First-principles data

formula & space group & method & formation energy per atom [eV/atom] \\
\hline
tetragonal Co₃CuAl₂ & P4mm, no. 99 & DFT-PBEsol & -0.24 \\